Computed values

Q: What does DFT-r2SCAN give for a (001) slab of zirconium cobalt germanide Zr3CoGe2 in Pnma, No. 62 (15.6 Å thick)?
A: The specific surface energy is 1.8 J/m².